Calculated properties

We ran r2SCAN+D3(BJ) on a neutral vacant nitrogen site (site 2 of 6) in monoclinic AlIn₂Sc₃N₆ in Pm (48-site supercell, all Δμ = 0 relative to the elemental phases) and found that its formation energy is 3.5 eV. We ran GGA-PBEsol on a neutral vacant arsenic site in tetragonal Ag₂MgAsS₄ in I4̄ (periodic cell with 32 atoms) and found that its density of states within about 0.4 eV of the Fermi level is 0.331 states/eV per atom.